DFT results

compound  space group  system  theory  direction-averaged hole mass mh (harmonic mean) [mₑ]
wurtzite germanium carbide  P6_3mc, No. 186  at 3 GPa  DFT (PBEsol)  0.465